Computed values

gaseous SiH2(OEt)2, name: diethoxysilane
functional: binary-encounter-Bethe (BEB) theory on G0W0 levels//ωB97X-D3(BJ)
remark: not checked against measurements
k_ion (Maxwellian electrons, k_BT = 2 eV): 2.5e-16 m³/s
k_ion (Maxwellian electrons, k_BT = 3 eV): 2.5e-15 m³/s
k_ion (Maxwellian electrons, k_BT = 5 eV): 2e-14 m³/s
k_ion (Maxwellian electrons, k_BT = 10 eV): 1.2e-13 m³/s

gaseous ZnHI, name: hydridoiodozinc
functional: binary-encounter-Bethe (BEB) theory on G0W0 levels//ωB97X-D3(BJ)
remark: not checked against measurements
k_ion (Maxwellian electrons, k_BT = 2 eV): 4.3e-16 m³/s
k_ion (Maxwellian electrons, k_BT = 3 eV): 3.1e-15 m³/s
k_ion (Maxwellian electrons, k_BT = 5 eV): 1.8e-14 m³/s
k_ion (Maxwellian electrons, k_BT = 10 eV): 7.7e-14 m³/s

gaseous BCpMe2, name: (cyclopentadienyl)dimethylborane
functional: binary-encounter-Bethe (BEB) theory on Hartree-Fock orbitals with an ωB97M-V threshold
remark: not checked against measurements
k_ion (Maxwellian electrons, k_BT = 2 eV): 5.8e-16 m³/s
k_ion (Maxwellian electrons, k_BT = 3 eV): 4e-15 m³/s
k_ion (Maxwellian electrons, k_BT = 5 eV): 2.5e-14 m³/s
k_ion (Maxwellian electrons, k_BT = 10 eV): 1.3e-13 m³/s

gaseous CN, name: cyano radical
functional: binary-encounter-Bethe (BEB) theory on G0W0 levels//ωB97X-D3(BJ)
remark: not checked against measurements
k_ion (Maxwellian electrons, k_BT = 2 eV): 1.7e-17 m³/s
k_ion (Maxwellian electrons, k_BT = 3 eV): 2.5e-16 m³/s
k_ion (Maxwellian electrons, k_BT = 5 eV): 2.5e-15 m³/s
k_ion (Maxwellian electrons, k_BT = 10 eV): 1.7e-14 m³/s

gaseous Y(SiH3)3, name: tris(silyl)yttrium
functional: binary-encounter-Bethe (BEB) theory on G0W0 levels//ωB97X-D3(BJ)
remark: not checked against measurements
k_ion (Maxwellian electrons, k_BT = 2 eV): 1.3e-15 m³/s
k_ion (Maxwellian electrons, k_BT = 3 eV): 8.4e-15 m³/s
k_ion (Maxwellian electrons, k_BT = 5 eV): 4.5e-14 m³/s
k_ion (Maxwellian electrons, k_BT = 10 eV): 1.9e-13 m³/s

gaseous SiI(NMe2)2, name: bis(dimethylamido)iodosilicon
functional: binary-encounter-Bethe (BEB) theory on G0W0 levels//ωB97X-D3(BJ)
remark: not checked against measurements
k_ion (Maxwellian electrons, k_BT = 2 eV): 1.4e-15 m³/s
k_ion (Maxwellian electrons, k_BT = 3 eV): 8.5e-15 m³/s
k_ion (Maxwellian electrons, k_BT = 5 eV): 4.6e-14 m³/s
k_ion (Maxwellian electrons, k_BT = 10 eV): 2.1e-13 m³/s

gaseous ReH, name: rhenium monohydride
functional: binary-encounter-Bethe (BEB) theory on G0W0 levels//ωB97X-D3(BJ)
remark: not checked against measurements
k_ion (Maxwellian electrons, k_BT = 2 eV): 1e-15 m³/s
k_ion (Maxwellian electrons, k_BT = 3 eV): 5.2e-15 m³/s
k_ion (Maxwellian electrons, k_BT = 5 eV): 2.2e-14 m³/s
k_ion (Maxwellian electrons, k_BT = 10 eV): 8e-14 m³/s

gaseous Ta(NtBu), name: (tert-butylimido)tantalum
functional: binary-encounter-Bethe (BEB) theory on Hartree-Fock orbitals with an ωB97M-V threshold
remark: not checked against measurements; its ionization threshold is unsure
k_ion (Maxwellian electrons, k_BT = 2 eV): 1.8e-15 m³/s
k_ion (Maxwellian electrons, k_BT = 3 eV): 9e-15 m³/s
k_ion (Maxwellian electrons, k_BT = 5 eV): 4e-14 m³/s

gaseous H2, name: hydrogen
functional: binary-encounter-Bethe (BEB) theory on G0W0 levels//ωB97X-D3(BJ)
remark: not checked against measurements
k_ion (Maxwellian electrons, k_BT = 2 eV): 3e-18 m³/s
k_ion (Maxwellian electrons, k_BT = 3 eV): 5.9e-17 m³/s
k_ion (Maxwellian electrons, k_BT = 5 eV): 7e-16 m³/s
k_ion (Maxwellian electrons, k_BT = 10 eV): 5.3e-15 m³/s

gaseous TeCl4, name: tellurium tetrachloride
functional: binary-encounter-Bethe (BEB) theory on G0W0 levels//ωB97X-D3(BJ)
remark: not checked against measurements
k_ion (Maxwellian electrons, k_BT = 2 eV): 3.9e-16 m³/s
k_ion (Maxwellian electrons, k_BT = 3 eV): 3.7e-15 m³/s
k_ion (Maxwellian electrons, k_BT = 5 eV): 2.6e-14 m³/s
k_ion (Maxwellian electrons, k_BT = 10 eV): 1.3e-13 m³/s

gaseous CuHCl, name: chlorohydridocopper
functional: binary-encounter-Bethe (BEB) theory on Hartree-Fock orbitals with an ωB97M-V threshold
remark: not checked against measurements
k_ion (Maxwellian electrons, k_BT = 2 eV): 1.9e-16 m³/s
k_ion (Maxwellian electrons, k_BT = 3 eV): 1.6e-15 m³/s

gaseous SiCl, name: chlorosilylidyne radical
functional: binary-encounter-Bethe (BEB) theory on G0W0 levels//ωB97X-D3(BJ)
remark: not checked against measurements
k_ion (Maxwellian electrons, k_BT = 2 eV): 5.8e-16 m³/s
k_ion (Maxwellian electrons, k_BT = 3 eV): 3.2e-15 m³/s
k_ion (Maxwellian electrons, k_BT = 5 eV): 1.6e-14 m³/s
k_ion (Maxwellian electrons, k_BT = 10 eV): 6.6e-14 m³/s

gaseous Mo(NtBu)2Br2, name: dibromobis(tert-butylimido)molybdenum
functional: binary-encounter-Bethe (BEB) theory on Hartree-Fock orbitals with an ωB97M-V threshold
remark: not checked against measurements
k_ion (Maxwellian electrons, k_BT = 2 eV): 7.5e-16 m³/s
k_ion (Maxwellian electrons, k_BT = 3 eV): 6.4e-15 m³/s

gaseous Co(iPr-amd), name: (N,N'-diisopropylacetamidinato)cobalt
functional: binary-encounter-Bethe (BEB) theory on G0W0 levels//ωB97X-D3(BJ)
remark: not checked against measurements
k_ion (Maxwellian electrons, k_BT = 2 eV): 1.7e-15 m³/s
k_ion (Maxwellian electrons, k_BT = 3 eV): 9.7e-15 m³/s
k_ion (Maxwellian electrons, k_BT = 5 eV): 5.1e-14 m³/s
k_ion (Maxwellian electrons, k_BT = 10 eV): 2.4e-13 m³/s

gaseous CHFCl, name: chlorofluoromethyl radical
functional: binary-encounter-Bethe (BEB) theory on G0W0 levels//ωB97X-D3(BJ)
remark: not checked against measurements
k_ion (Maxwellian electrons, k_BT = 2 eV): 1.1e-16 m³/s
k_ion (Maxwellian electrons, k_BT = 3 eV): 9.6e-16 m³/s
k_ion (Maxwellian electrons, k_BT = 5 eV): 6.8e-15 m³/s
k_ion (Maxwellian electrons, k_BT = 10 eV): 3.9e-14 m³/s

gaseous PMe2(NCO), name: (isocyanato)dimethylphosphine
functional: binary-encounter-Bethe (BEB) theory on G0W0 levels//ωB97X-D3(BJ)
remark: not checked against measurements
k_ion (Maxwellian electrons, k_BT = 2 eV): 3.4e-16 m³/s
k_ion (Maxwellian electrons, k_BT = 3 eV): 2.7e-15 m³/s
k_ion (Maxwellian electrons, k_BT = 5 eV): 1.8e-14 m³/s
k_ion (Maxwellian electrons, k_BT = 10 eV): 9.5e-14 m³/s

gaseous Mg(NH2)(NHtBu), name: amido(tert-butylamido)magnesium
functional: binary-encounter-Bethe (BEB) theory on Hartree-Fock orbitals with an ωB97M-V threshold
remark: not checked against measurements
k_ion (Maxwellian electrons, k_BT = 2 eV): 7.3e-16 m³/s
k_ion (Maxwellian electrons, k_BT = 3 eV): 4.7e-15 m³/s
k_ion (Maxwellian electrons, k_BT = 5 eV): 2.7e-14 m³/s
k_ion (Maxwellian electrons, k_BT = 10 eV): 1.3e-13 m³/s

gaseous SiMe3Cl, name: chlorotrimethylsilane
functional: binary-encounter-Bethe (BEB) theory on G0W0 levels//ωB97X-D3(BJ)
remark: not checked against measurements
k_ion (Maxwellian electrons, k_BT = 2 eV): 2.7e-16 m³/s
k_ion (Maxwellian electrons, k_BT = 3 eV): 2.7e-15 m³/s
k_ion (Maxwellian electrons, k_BT = 5 eV): 2e-14 m³/s
k_ion (Maxwellian electrons, k_BT = 10 eV): 1.1e-13 m³/s

gaseous FeH(CO)3, name: tricarbonylhydridoiron
functional: binary-encounter-Bethe (BEB) theory on G0W0 levels//ωB97X-D3(BJ)
remark: not checked against measurements
k_ion (Maxwellian electrons, k_BT = 2 eV): 4.1e-16 m³/s
k_ion (Maxwellian electrons, k_BT = 3 eV): 2.7e-15 m³/s
k_ion (Maxwellian electrons, k_BT = 5 eV): 1.6e-14 m³/s
k_ion (Maxwellian electrons, k_BT = 10 eV): 8.2e-14 m³/s

gaseous Ru(CO)4(thf), name: tetracarbonyl(tetrahydrofuran)ruthenium
functional: binary-encounter-Bethe (BEB) theory on G0W0 levels//ωB97X-D3(BJ)
remark: not checked against measurements
k_ion (Maxwellian electrons, k_BT = 2 eV): 1.2e-15 m³/s
k_ion (Maxwellian electrons, k_BT = 3 eV): 7.2e-15 m³/s
k_ion (Maxwellian electrons, k_BT = 5 eV): 4e-14 m³/s
k_ion (Maxwellian electrons, k_BT = 10 eV): 2e-13 m³/s

gaseous SnClI2, name: chlorodiiodotin
functional: binary-encounter-Bethe (BEB) theory on G0W0 levels//ωB97X-D3(BJ)
remark: not checked against measurements
k_ion (Maxwellian electrons, k_BT = 2 eV): 9e-16 m³/s
k_ion (Maxwellian electrons, k_BT = 3 eV): 6.6e-15 m³/s
k_ion (Maxwellian electrons, k_BT = 5 eV): 3.8e-14 m³/s
k_ion (Maxwellian electrons, k_BT = 10 eV): 1.7e-13 m³/s

gaseous SbCl3(SMe2), name: trichloro(dimethyl sulfide)antimony
functional: binary-encounter-Bethe (BEB) theory on G0W0 levels//ωB97X-D3(BJ)
remark: not checked against measurements
k_ion (Maxwellian electrons, k_BT = 2 eV): 7.2e-16 m³/s
k_ion (Maxwellian electrons, k_BT = 3 eV): 5.9e-15 m³/s
k_ion (Maxwellian electrons, k_BT = 5 eV): 3.8e-14 m³/s
k_ion (Maxwellian electrons, k_BT = 10 eV): 1.9e-13 m³/s

gaseous In(acac), name: (acetylacetonato)indium
functional: binary-encounter-Bethe (BEB) theory on G0W0 levels//ωB97X-D3(BJ)
remark: not checked against measurements
k_ion (Maxwellian electrons, k_BT = 2 eV): 7.5e-16 m³/s
k_ion (Maxwellian electrons, k_BT = 3 eV): 5e-15 m³/s
k_ion (Maxwellian electrons, k_BT = 5 eV): 2.9e-14 m³/s
k_ion (Maxwellian electrons, k_BT = 10 eV): 1.4e-13 m³/s

gaseous SeH(NHMe), name: hydrido(methylamido)selenium
functional: binary-encounter-Bethe (BEB) theory on G0W0 levels//ωB97X-D3(BJ)
remark: not checked against measurements
k_ion (Maxwellian electrons, k_BT = 2 eV): 4.4e-16 m³/s
k_ion (Maxwellian electrons, k_BT = 3 eV): 3e-15 m³/s
k_ion (Maxwellian electrons, k_BT = 5 eV): 1.7e-14 m³/s
k_ion (Maxwellian electrons, k_BT = 10 eV): 8.1e-14 m³/s

gaseous InH2(SMe), name: dihydrido(methanethiolato)indium
functional: binary-encounter-Bethe (BEB) theory on G0W0 levels//ωB97X-D3(BJ)
remark: not checked against measurements
k_ion (Maxwellian electrons, k_BT = 2 eV): 5.5e-16 m³/s
k_ion (Maxwellian electrons, k_BT = 3 eV): 3.9e-15 m³/s
k_ion (Maxwellian electrons, k_BT = 5 eV): 2.2e-14 m³/s
k_ion (Maxwellian electrons, k_BT = 10 eV): 1e-13 m³/s

gaseous SeO2Cl2, name: dichlorodioxoselenium
functional: binary-encounter-Bethe (BEB) theory on Hartree-Fock orbitals with an ωB97M-V threshold
remark: not checked against measurements
k_ion (Maxwellian electrons, k_BT = 2 eV): 6.8e-17 m³/s
k_ion (Maxwellian electrons, k_BT = 3 eV): 9e-16 m³/s
k_ion (Maxwellian electrons, k_BT = 5 eV): 8.4e-15 m³/s
k_ion (Maxwellian electrons, k_BT = 10 eV): 5.7e-14 m³/s

gaseous SrF, name: strontium monofluoride
functional: binary-encounter-Bethe (BEB) theory on G0W0 levels//ωB97X-D3(BJ)
remark: not checked against measurements
k_ion (Maxwellian electrons, k_BT = 2 eV): 3.2e-15 m³/s
k_ion (Maxwellian electrons, k_BT = 3 eV): 1.1e-14 m³/s
k_ion (Maxwellian electrons, k_BT = 5 eV): 3.1e-14 m³/s
k_ion (Maxwellian electrons, k_BT = 10 eV): 8.2e-14 m³/s

gaseous SrI, name: strontium monoiodide
functional: binary-encounter-Bethe (BEB) theory on G0W0 levels//ωB97X-D3(BJ)
remark: not checked against measurements
k_ion (Maxwellian electrons, k_BT = 2 eV): 3.7e-15 m³/s
k_ion (Maxwellian electrons, k_BT = 3 eV): 1.5e-14 m³/s
k_ion (Maxwellian electrons, k_BT = 5 eV): 5.1e-14 m³/s
k_ion (Maxwellian electrons, k_BT = 10 eV): 1.5e-13 m³/s

gaseous Si2, name: disilicon
functional: binary-encounter-Bethe (BEB) theory on G0W0 levels//ωB97X-D3(BJ)
remark: not checked against measurements
k_ion (Maxwellian electrons, k_BT = 2 eV): 1.1e-15 m³/s
k_ion (Maxwellian electrons, k_BT = 3 eV): 6.2e-15 m³/s
k_ion (Maxwellian electrons, k_BT = 5 eV): 2.7e-14 m³/s
k_ion (Maxwellian electrons, k_BT = 10 eV): 9.8e-14 m³/s

gaseous SrO, name: strontium monoxide
functional: binary-encounter-Bethe (BEB) theory on G0W0 levels//ωB97X-D3(BJ)
remark: not checked against measurements
k_ion (Maxwellian electrons, k_BT = 2 eV): 3.6e-15 m³/s
k_ion (Maxwellian electrons, k_BT = 3 eV): 1.4e-14 m³/s
k_ion (Maxwellian electrons, k_BT = 5 eV): 4.4e-14 m³/s
k_ion (Maxwellian electrons, k_BT = 10 eV): 1.3e-13 m³/s

gaseous Ni(CO)2(py), name: dicarbonyl(pyridine)nickel
functional: binary-encounter-Bethe (BEB) theory on G0W0 levels//ωB97X-D3(BJ)
remark: not checked against measurements
k_ion (Maxwellian electrons, k_BT = 2 eV): 1.2e-15 m³/s
k_ion (Maxwellian electrons, k_BT = 3 eV): 6.6e-15 m³/s
k_ion (Maxwellian electrons, k_BT = 5 eV): 3.4e-14 m³/s
k_ion (Maxwellian electrons, k_BT = 10 eV): 1.6e-13 m³/s

gaseous CuF2, name: copper difluoride
functional: binary-encounter-Bethe (BEB) theory on G0W0 levels//ωB97X-D3(BJ)
remark: not checked against measurements
k_ion (Maxwellian electrons, k_BT = 2 eV): 2.4e-17 m³/s
k_ion (Maxwellian electrons, k_BT = 3 eV): 3.5e-16 m³/s
k_ion (Maxwellian electrons, k_BT = 5 eV): 3.6e-15 m³/s
k_ion (Maxwellian electrons, k_BT = 10 eV): 2.5e-14 m³/s